We ran r2SCAN-D4/SMD//B3LYP-D4 on neutral aqueous hydrolysis of SiHF2–GeH3 (a cluster mimicking SiGe) at the Si–Ge bond (associative pathway in pure water, 3 extra explicit H2O) (remark: this method missed its lab check; ωB97M-V's barriers for Ge and SiGe are far above those from measured etch rates) and found that its free energy of activation ΔG_act (25 °C, max. rise from reactants or any prior minimum) is 57.1 kJ mol⁻¹ and its log10 of the Eyring rate constant per bond (s⁻¹) in pure water at 25 °C is 2.8.
When the aqueous cleavage of the Si-O bond of Si(OH)2-O in the ring Si(OH)2O(Si(OH)2O)3 (a cluster model of SiO2) by water (helped by H3PO4) (3 further explicit waters, etchant at 1 mol/L, associative path) is calculated with PBE0-D3(BJ)/SMD//B3LYP-D4 (remark: this method missed its lab check), the free energy of activation ΔG_act (25 °C, max. rise from reactants or any prior minimum) is 85.9 kJ mol⁻¹ and the log10 of the per-bond transition state theory rate in s⁻¹ at 25 °C in 1 M etchant is -2.3.
We ran PBE0-D3(BJ)/SMD//B3LYP-D4 on Si–Cl bond cleavage in SiH3-Cl by HF in aqueous solution (3 additional explicit water molecules, 1 M etchant, associative mechanism) (remark: this method missed its lab check; rough, as its top isn't a saddle) and found that its free energy of activation ΔG_act (25 °C, max. rise from reactants or any prior minimum) is 43.5 kJ mol⁻¹ and its log10 of the per-bond transition state theory rate in s⁻¹ at 25 °C in 1 M etchant is 5.2.
When the Si-O bond-breaking step in wet etching of low-k SiCOH (modeled by the Si(CH3)2F-OSiH3 cluster) by HF in water (3 additional explicit water molecules, 1 M etchant, associative mechanism) is calculated with r2SCAN-D4/SMD//B3LYP-D4 (remark: this method missed its lab check), the free energy of activation ΔG_act (25 °C, max. rise from reactants or any prior minimum) is 64.7 kJ mol⁻¹ and the log10 of the per-bond transition state theory rate in s⁻¹ at 25 °C in 1 M etchant is 1.5.
We ran r2SCAN-D4/SMD//B3LYP-D4 on the aqueous cleavage of the Si-N bond of Si(SiH3)(NH2)2-NHSiH3 (a cluster model of silicon-rich nitride) by HF (associative alternative to the lowest reaction path identified, at 1 M etchant with 3 more explicit waters) (remark: this method missed its lab check; ωB97M-V's Si-N barriers are far below those from measured etch rates) and found that its free energy of activation ΔG_act (25 °C, max. rise from reactants or any prior minimum) is 76.8 kJ mol⁻¹.
When the aqueous oxidation of the Si-C bond of Si(OH)3-CH2SiH3 (a cluster model of SiC or SiCO) by peracetic acid (reactants plus 3 explicit H2O, etchant conc. 1 M, multistep oxidative route) is calculated with ωB97M-V/SMD//B3LYP-D4 (remark: this method missed its lab check; probably too high, as this functional overestimates saddles with a long O-O bond), the free energy of activation ΔG_act (25 °C, max. rise from reactants or any prior minimum) is 155.6 kJ mol⁻¹, the log10 of the per-bond transition state theory rate in s⁻¹ at 25 °C in 1 M etchant is -14.5 and the log k2 (Eyring, per bond, k2 in M⁻¹ s⁻¹, 25 °C, infinite dilution) is -14.5.
We ran ωB97M-V/C-PCM//B3LYP-D4 on the silicon nitride wet-etch step in which water, aided by HF, cleaves the Si-N bond of the model cluster Si(NH2)2F-NHSiH3 in aqueous solution (associative alternative to the lowest reaction path identified, at 1 M etchant with 3 more explicit waters) (remark: this method missed its lab check; ωB97M-V's Si-N barriers are far below those from measured etch rates) and found that its free energy of activation ΔG_act (25 °C, max. rise from reactants or any prior minimum) is 41.4 kJ mol⁻¹.
We ran ωB97M-V/C-PCM//B3LYP-D4 on the aqueous-phase oxidation of GeH(SiH3)2-SiH3 (a model cluster for SiGe) with H2O2 at the Ge-Si bond (3 additional explicit water molecules, 1 M etchant, stepwise oxidation, alternative to the lowest pathway found) (remark: this method missed its lab check; ωB97M-V's barriers for Ge and SiGe are far above those from measured etch rates) and found that its free energy of activation ΔG_act (25 °C, max. rise from reactants or any prior minimum) is 142.3 kJ mol⁻¹.
When the cleavage of the Si-N bond in SiF3-N(SiH3)2 (Si3N4 cluster model) by aqueous F⁻ in the presence of NH4⁺ (3 more waters included explicitly, 1 mol dm⁻³ etchant with its components already associated, proceeds associatively) is calculated with ωB97M-V/C-PCM//B3LYP-D4 (remark: this method missed its lab check; ωB97M-V's Si-N barriers are far below those from measured etch rates), the free energy of activation ΔG_act (25 °C, max. rise from reactants or any prior minimum) is 40.3 kJ mol⁻¹ and the per-bond log10 TST rate (rate in s⁻¹) for 1 M preassociated etchant at T = 25 °C is 5.7.
We ran ωB97M-V/SMD//B3LYP-D4 on the aqueous cleavage of the Si-O bond of Si(OH)3-OSi(OH)3 (a cluster model of SiO2) by water (helped by NH4⁺) (3 further explicit waters, etchant at 1 mol/L, an alternative to the lowest path found, associative path) (remark: this method missed its lab check) and found that its free energy of activation ΔG_act (25 °C, max. rise from reactants or any prior minimum) is 91.5 kJ mol⁻¹.
We ran ωB97M-V/SMD//B3LYP-D4 on acid hydrolysis of the Si–C bond in the low-k organosilicate cluster model SiF3-CH3 by aqueous H3O⁺ (no further explicit waters, etchant at 1 mol/L, direct path with no adduct) (remark: this method missed its lab check; with so few waters the separated reactants lie too high, so the etchant seems too reactive) and found that its free energy of activation ΔG_act (25 °C, max. rise from reactants or any prior minimum) is 188.6 kJ mol⁻¹, its log10 of the per-bond transition state theory rate in s⁻¹ at 25 °C in 1 M etchant is -20.2 and its log k2 (Eyring, per bond, k2 in M⁻¹ s⁻¹, 25 °C, infinite dilution) is -20.2.
When Si-O bond breaking (Ga silicate cluster: Si(OH)3-OGa(OH)2(H2O), attacking species: H2O, assisting species: H3PO4, solvent: water) (associative alternative to the lowest reaction path identified, at 1 M etchant with 3 more explicit waters) is calculated with ωB97M-V/SMD//B3LYP-D4 (remark: this method missed its lab check; the metal has fewer neighbors than in many solids, so may react far more easily than its film; the metal may hold too few waters; forms with a further bridge, which can be much lower, were left out), the free energy of activation ΔG_act (25 °C, max. rise from reactants or any prior minimum) is 81.0 kJ mol⁻¹.